{"formula": "InH2F", "sg": "P4/mmm", "xc": "GGA-PBEsol", "ΔEf [eV atom⁻¹]": -0.62}
{"formula": "rhombohedral samarium titanium aluminum oxide (Sm2TiAlO6)", "sg": "No. 148", "xc": "GGA-PBE", "ΔEf [eV atom⁻¹]": -3.19}
{"formula": "trigonal indium gallium antimonide (InGaSb2)", "sg": "No. 156", "xc": "revTPSS", "ΔEf [eV atom⁻¹]": -0.03}
{"formula": "tetragonal CaZrO2I2", "sg": "No. 99", "xc": "PBE+D3(BJ)", "ΔEf [eV atom⁻¹]": -2.59}
{"formula": "tetragonal rubidium potassium hydride (RbKH2)", "sg": "No. 123", "xc": "r²SCAN", "ΔEf [eV atom⁻¹]": -0.27}
{"formula": "cubic Cu2AgSn intermetallic", "sg": "No. 225", "xc": "SevenNet-l3i5 (machine-learned potential)", "ΔEf [eV atom⁻¹]": 0.05}
{"formula": "tetragonal strontium hafnium tin oxide (Sr2HfSnO6)", "sg": "No. 123", "xc": "GGA-PBEsol", "ΔEf [eV atom⁻¹]": -2.85}
{"formula": "trigonal Ge2Ga2S5", "sg": "No. 164", "xc": "PET-MAD-S 1.6 (machine-learned potential)", "remark": "doubtful: it includes the strain energy of another functional's geometry", "ΔEf [eV atom⁻¹]": -0.46}
{"formula": "monoclinic Sn4GeSi7", "sg": "No. 8", "xc": "DFT-LDA", "remark": "doubtful: it includes the strain energy of another functional's geometry", "ΔEf [eV atom⁻¹]": 0.16}
{"formula": "tetragonal barium zirconium silver antimonide (BaZrAg2Sb4)", "sg": "No. 99", "xc": "PET-OMAD-S (machine-learned potential)", "ΔEf [eV atom⁻¹]": -0.48}
{"formula": "Nb2Se3S", "case": "two-dimensional (2D) nanosheet", "xc": "MACE-MPA-0 (machine-learned potential)", "ΔEf [eV atom⁻¹]": -0.91}
{"formula": "VNbSi4", "sg": "C2/m", "xc": "SevenNet-0 (machine-learned potential)", "ΔEf [eV atom⁻¹]": -0.43}
{"formula": "Mg6SeTe5", "sg": "P3m1", "xc": "MACE-MPA-0 (machine-learned potential)", "ΔEf [eV atom⁻¹]": -0.95}
{"formula": "Ag2AlGaTe4", "sg": "I-4", "xc": "GGA-PBE", "ΔEf [eV atom⁻¹]": -0.32}
{"formula": "tetragonal barium tin niobium oxide (BaSnNb2O6)", "sg": "No. 123", "xc": "GGA-PBE", "remark": "doubtful: it includes the strain energy of another functional's geometry", "ΔEf [eV atom⁻¹]": -2.33}
{"formula": "trigonal Cd6S3Se2Te", "sg": "No. 156", "xc": "GGA-PBE", "ΔEf [eV atom⁻¹]": -0.58}
{"formula": "orthorhombic barium lead hafnium oxide (BaPbHf2O6)", "sg": "No. 25", "xc": "GGA-PBE", "remark": "doubtful: it includes the strain energy of another functional's geometry", "ΔEf [eV atom⁻¹]": -2.88}
{"formula": "tetragonal barium zirconium niobium oxide (Ba2ZrNbO6)", "sg": "No. 123", "xc": "GGA-PBE", "ΔEf [eV atom⁻¹]": -3.05}
{"formula": "trigonal Ge2BiGaTe5", "sg": "No. 156", "xc": "DFT-LDA", "ΔEf [eV atom⁻¹]": -0.13}
{"formula": "tetragonal copper gallium niobium oxide (Cu4GaNbO8)", "sg": "No. 119", "xc": "r²SCAN", "ΔEf [eV atom⁻¹]": -1.44}
{"formula": "monoclinic CuZr intermetallic", "sg": "No. 8", "xc": "r²SCAN", "ΔEf [eV atom⁻¹]": -0.15}
{"formula": "rhombohedral indium gallium aluminum selenide (InGa2AlSe6)", "sg": "No. 146", "xc": "GGA-PBEsol", "remark": "doubtful: it includes the strain energy of another functional's geometry", "ΔEf [eV atom⁻¹]": -0.50}
{"formula": "hexagonal VSiC2", "sg": "No. 186", "xc": "GGA-PBE", "remark": "doubtful: it includes the strain energy of another functional's geometry", "ΔEf [eV atom⁻¹]": 0.11}
{"formula": "tetragonal strontium iron tungsten oxide (Sr5Fe2WO10)", "sg": "No. 139", "xc": "PBE+U", "ΔEf [eV atom⁻¹]": -2.45}
{"formula": "tetragonal lead zirconium titanium oxide (Pb2ZrTiO6)", "sg": "No. 123", "case": "P4/mmm starting geometry", "xc": "LAK", "ΔEf [eV atom⁻¹]": -2.71}
{"formula": "orthorhombic Cd2Hg2Cl3I5", "sg": "No. 25", "xc": "PBE+D3(BJ)", "ΔEf [eV atom⁻¹]": -0.77}
{"formula": "orthorhombic Ir4GeSi3", "sg": "No. 26", "xc": "GGA-PBEsol", "ΔEf [eV atom⁻¹]": -0.62}
{"formula": "monoclinic CaScGa8 intermetallic", "sg": "No. 12", "xc": "PET-OMat-S (machine-learned potential)", "ΔEf [eV atom⁻¹]": -0.28}
{"formula": "orthorhombic Nb3Ru2Al7 intermetallic", "sg": "No. 69", "xc": "GGA-PBE", "remark": "doubtful: it includes the strain energy of another functional's geometry", "ΔEf [eV atom⁻¹]": -0.24}
{"formula": "hexagonal MgIn2SiO6", "sg": "No. 187", "xc": "GGA-PBE", "ΔEf [eV atom⁻¹]": -1.91}
{"formula": "tetragonal barium zirconium tin oxide (Ba3ZrSn2O9)", "sg": "No. 123", "xc": "GGA-PBE", "remark": "doubtful: it includes the strain energy of another functional's geometry", "ΔEf [eV atom⁻¹]": -2.46}
{"formula": "TiSeTe", "sg": "Pm", "xc": "PBE+D3(BJ)", "ΔEf [eV atom⁻¹]": -0.89}